Within hybrid DFT (HSE06), P on Si's site next to a vacancy of Si in 3C-SiC in F-43m (in its lowest form at each charge) (remark: not checked against measurements) is found to have a relaxation volume in charge state -1 with the Fermi level at the valence band maximum of -0.2 Å3, a trace of the relaxation volume tensor for q = -1, EF at the CBM of 0.2 Å3, a (dE_f/dε_∥)_min over orientations, (001) biaxial strain, tension positive, q = -1, EF = E_VBM of -27 meV/%, a biaxial strain coefficient of the defect formation energy ((001) plane, tensile positive), highest value over all orientations, charge state -1, Fermi energy at the valence-band edge of 19 meV/%, a strain sensitivity of the defect formation energy under [110] uniaxial tensile stress, signed minimum over orientations (q = -1, Fermi level at VBM) of -48 meV/% and a max ∂E_form/∂ε for [110] uniaxial stress, tension positive, maximum taken over orientations, charge state q = -1, εF = VBM of 31 meV/%.